Calculated properties

Compound, Case, Functional, Remark, Result
amorphous SiO₂ with a surface OH density of 4.1 nm⁻², "C atom (in C2H6Si; bonded to 3 H and Si; one of 2 alike) of the adsorbed product of the step O-H* + O-SiMe2(NMe2)* → (O)2SiMe2* + HNMe2 (earlier: SiMe2(NMe2)2 binds at O-H and loses NMe2 as HNMe2), coverage 0.69 per nm²", PBEsol ΔSCF on r2SCAN+rVV10 geometries, "its lab check passed, but had no case like this; one small patch, and a learned potential made the glass; the surface is metastable, as it has a lower form; the product may have lower forms", "C 1s binding energy (referenced to the vacuum level of the adsorbate-free surface, calibrated to one measured line) 290.12 eV"
bare Ir(111), "C atom (in C2H6ClSi; bonded to 3 H and Si; one of 2 alike) of reacted SiMe2Cl2 (split into C2H6ClSi (on Ir) and Cl (on Ir)), coverage 0.98 per nm²", r2SCAN ΔSCF on r2SCAN+rVV10 geometries, "its lab check passed, but had no case like this; other products may be lower", "E_B(C 1s) (E_F = 0, calibrated to one experimental line) 283.41 eV"
bare amorphous InGaZnO4, "C atom (bonded to 3 C and Pt) of intact adsorbed Pt(MeCp)Me3, coverage 0.86 per nm²", HSE06 ΔSCF on r2SCAN+rVV10 geometries, "its lab check passed, but had no case like this; one small patch, and a learned potential made the glass", "C 1s binding energy (referenced to the vacuum level of the adsorbate-free surface, calibrated to one measured line) 291.21 eV"
gaseous bis(cyclopentadienyl)strontium (SrCp2), "C atom (bonded to H, 2 C and Sr; one of 10 alike), isolated molecule", RPBE ΔSCF on r2SCAN+rVV10 geometries, "its lab check passed, but lacked some of these elements", vacuum-referenced C 1s core-level binding energy calibrated against one experimental peak 289.41 eV; C 1s chemical shift referenced to the carbon atom bonded to 4 H in the free CH₄ molecule -1.43 eV